First-principles data

According to hybrid DFT (HSE06), near-interfacial V_O defect with one Cl atom added, a-HfO₂ on a-InGa₃Zn₂O₈ (0.2 Å deep in a-HfO₂, measured from interface 1) (remark: one site in one model; includes a wider rearrangement of the stack; a lower structure may be missing; not checked against measurements) has a binding energy of Cl relative to a free Cl atom (positive if bound), Fermi level at the VBM of amorphous InGa₃Zn₂O₈ of -0.72 eV, a dissociation energy for release of a free Cl atom, E_F at midgap of a-InGa₃Zn₂O₈ of 0.71 eV and a Cl binding energy with E_F at the conduction band edge of a-InGa₃Zn₂O₈ (free-atom reference, positive = bound) of 2.14 eV.
At the hybrid DFT (HSE06) level, an O vacancy in amorphous In-Zn oxide (In:Zn = 2:1) (168-atom sample no. 1, Fermi level at the conduction band minimum, against ½O2) (remark: a learned potential made the glass; not checked against measurements) shows a formation energy of the most stable site plus percolation barrier for migration, charge +2 of 2.19 eV.
According to r²SCAN with HSE06 band edges, the Gd_Hf defect in baddeleyite-type hafnia (remark: this method missed its lab check) has a max. stable charge state q of 1 e and a lowest stable charge state of -1 e.
At the hybrid DFT (HSE06) level, the Mg_Ga defect in GaAl₇N₈ (Cm, no. 8) (chemically ordered alloy) (remark: not checked against measurements) shows a zero-phonon energy for electron capture at a centre of charge 0 of 4.59 eV, a lattice relaxation energy for electron capture by the 0 charge state of 0.69 eV, an average phonon energy ⟨ħω⟩ for electron trapping at a defect of charge 0 of 75 meV, a HR factor S, lower limit (e⁻ capture, charge state 0) of 9.2, a classical activation energy for non-radiative electron capture by a centre of charge 0 of 5.52 eV and a free-to-bound emission peak (radiative electron capture, initial q = 0) of 3.90 eV.
According to optB88-vdW//rev-vdW-DF2, CH2C(O)CHCCHC adsorbed on Ru(0001) (remark: the same calculation in rev-vdW-DF2 missed its lab check) has a ΔE_form with CH₄, H₂O and H₂ gases as the energy reference of 5.29 eV.
At the ωB97X-D3(BJ) level, gaseous TaOF⁻ (doublet, anion of: fluorooxotantalum) shows a vibrational zero-point energy of 0.103 eV.
At the HISS level, an O vacancy near the interface of amorphous Al₂O₃ on cubic bixbyite In₂O₃(001) (2.4 Å into the bixbyite In2O3 from interface 1, at a site bonded to 4 In) (remark: one site in one model; a metastable level in HSE06; the same calculation in HSE06 missed its lab check) shows an ε(+2/+1) − E_VBM of bixbyite In₂O₃ of 3.53 eV and an ε(+1/0) − E_VBM of bixbyite In₂O₃ of 3.36 eV.
At the scalar-relativistic PBE0 level, an isolated pair of neutral O and Cl atoms (lowest electronic state found, head-on collision, by centre-of-mass energy) (remark: not checked against measurements) shows a minimum internuclear distance at a collision energy of 1 eV of 1.222 angstrom, a minimum internuclear distance at a collision energy of 3 eV of 1.171 angstrom, a minimum internuclear distance at a collision energy of 10 eV of 1.066 angstrom, a minimum internuclear distance at a collision energy of 30 eV of 0.924 angstrom, a minimum internuclear distance at a collision energy of 100 eV of 0.738 angstrom and a minimum internuclear distance at a collision energy of 300 eV of 0.543 angstrom.